DFT results

When orthorhombic Be2TeO (Cmmm, No. 65) is calculated with r2SCAN meta-GGA, the atomic volume is 14 Å³/atom.